transition-state theory on r2SCAN+rVV10 (no better than guessing on published processes) run on bare Cu(111) versus amorphous Al2O3 with 7.2 OH per nm², initial uptake of trimethylaluminium after the inhibitor bis(dimethylamino)dimethylsilane (100 Pa; a full layer wherever it stays), precursor at 10 Pa (remark: this method missed its lab check on sticking probabilities; first steps on ideal surfaces, not a film's selectivity; one patch of a glass that a learned potential made; the limits are for a further step that takes 1 s or no time; the slab has a lower form; this approach missed its lab check on selectivity) finished: lower limit of log10 of the uptake-rate ratio Cu(111)/Al₂O₃ at 150 °C = -2.6, upper bound on log10 of the uptake-rate ratio, Cu(111) to Al₂O₃, at 150 °C = 0.0